Simulation summary

Calculations on S bound to a monovacancy in Mo (space group Im3̄m) (S adjacent to 13 Mo) with RPBE on rescaled r2SCAN geometries (remark: not checked against measurements) yield a binding energy of interstitial S to the vacancy (positive if they attract, without zero-point energy) of 5.29 eV and a binding energy of interstitial S to the vacancy (positive if they attract, with zero-point energy from r2SCAN) of 5.34 eV.

With ωB97X-D3(BJ), we obtain for the gas-phase reaction SiH₂I₂ + HI → SiHI₃ + H₂ a Si-H distance (reacting bond in the first reactant) of 1.48 Å, a Si-H Mayer bond order (reacting bond in the first reactant) of 0.94, a Hirshfeld charge on the Si in the first reactant of 0.24 e, a H-I distance (reacting bond in the second reactant) of 1.61 Å and a H-I Mayer bond order (reacting bond in the second reactant) of 0.99.

With RPBE//rev-vdW-DF2, we obtain for the reaction acac* + H2O* → Hacac* + OH* on Pt(111) (Hacac: acetylacetone (enol), acac: acetylacetonate) (remark: the top lies below the separated reactants or products) an activation barrier from the separately adsorbed reactants of 0.35 eV.

Calculations on the etch step (*Ge)(*Si)SiF2 + HF(g) → (*Si)SiF3 + *GeH (HF breaking the Si-Ge back bond; once the site has reacted with 1 HF) on Si₀.₅Ge₀.₅(100)-(2×1) with one H per dimer atom (one Si at the site starts with bonds of 1.60 and 1.60 Å to F, 2.35 Å to another Si and 2.38 Å to Ge, simulation cell of 1.22 nm²) with ωB97M-V//r2SCAN+rVV10 with a CCSD(T) cluster correction (remark: r2SCAN+rVV10 missed its lab check on barriers; one random arrangement of the alloy) yield an activation barrier (from the adsorbed state) of 1.69 eV, a transition-state energy (relative to the separated reactants) of 1.55 eV, a reverse barrier of 2.65 eV and an overall barrier (largest rise from any state to a later one) of 1.69 eV.